Simulation summary

Within GGA-PBE, Zr<sub>4</sub>Co<sub>4</sub>Bi<sub>3</sub>Sb [No. 215] is found to have a density ρ of 9.442 g/cm³, an average nearest-neighbor distance ⟨d<sub>NN</sub>⟩ of 2.668 Å, an a of 6.191 Å, an average bond length from Bi to its 4 closest atoms of 2.694 Å and an average bond length from Sb to its 4 closest atoms of 2.643 Å.
The (11-20) surface plane of MgCd<sub>2</sub>Te<sub>3</sub> [No. 156] (7.0 Å thick layer) was studied in HSE06@PBE, where its CBM depth below vacuum equals 3.47 eV.
Within PET-MAD-S 1.6 (machine-learned potential), Sn<sub>3</sub>SiSSe<sub>7</sub> [No. 1] is found to have an isotropic shear modulus μ (Hill approximation) of 10.67 GPa, a VRH Young's modulus of 26.57 GPa, a max. Γ phonon freq. (computed cell) of 426.4 cm^-1, an alloy formation enthalpy from the C2 parent compounds Sn<sub>4</sub>SSe<sub>7</sub> and Si<sub>4</sub>SSe<sub>7</sub> of 0.496 meV/atom, a VRH Poisson's ratio of 0.245 and a polycrystalline P-wave velocity of 2.656 km/s.
A (11-20) film of CaAl2Si2 (about 8 Å thick, with Mg for the outermost Ca) was studied in HSE, where its CBM depth below vacuum equals 4.01 eV.